Simulation summary

PBEsol predicts that the neutral copper vacancy in Co3 Cu1 N1 in #221 (35-atom cell, from the pure elements) has a formation energy of 1.40 eV. HSE06 gives a neutral La vacancy in LaZrGe in P4/nmm (24-atom cell, from the pure elements) (remark: doubtful: it includes the strain energy of another functional's geometry) a formation energy of 3.14 eV. LDA predicts that a neutral boron-on-selenium antisite in a sheet of BSe (boron monoselenide) (36-atom cell, B-rich) (remark: doubtful: it includes the strain energy of another functional's geometry) has a formation energy of 2.78 eV. PBEsol gives a neutral Co-on-Mn antisite (site 2 of 2) in Ba3Mn2CoO9 in R3m (30-atom cell, from the pure elements) (remark: doubtful) a formation energy of 2.74 eV. SOGGA predicts that a neutral S vacancy in BaZnOS in Pca21 (32-atom cell, from the pure elements) (remark: doubtful: it includes the strain energy of another functional's geometry) has a formation energy of 3.41 eV. r2SCAN gives the neutral oxygen vacancy (site 3 of 8) in O8 Se2 Sr1 U1 in #2 (24-atom cell, from the pure elements) a formation energy of 2.71 eV. r2SCAN gives the neutral iron vacancy (next to 2 Co, 4 Fe and 2 Mn) in Co1 Fe6 Mn1 in #139 (32-atom cell, from the pure elements) a formation energy of 1.81 eV. r2SCAN predicts that neutral hydrogen at an interstitial site in Al3 As1 N2 in #186 (48-atom cell, from the pure elements) has a formation energy of 0.44 eV. HSE06 gives a neutral lead-on-bismuth antisite in Bi2 Pb1 Po4 in #166 (28-atom cell, from the pure elements) (remark: doubtful: it includes the strain energy of another functional's geometry) a formation energy of 0.18 eV. r2SCAN gives the neutral lanthanum vacancy in Ag1 La2 Si3 in #187 (24-atom cell, from the pure elements) a formation energy of 4.73 eV. PET-MAD-S 1.6 (machine-learned potential) gives the neutral sulfur vacancy in Pb6 S2 Se3 Te1 in #164 (36-atom cell, from the pure elements) a formation energy of 2.74 eV. HSE06 predicts that a neutral indium-on-strontium antisite in Ag1 In2 Sr1 in #63 (32-atom cell, from the pure elements) (remark: doubtful: it includes the strain energy of another functional's geometry) has a formation energy of 1.52 eV.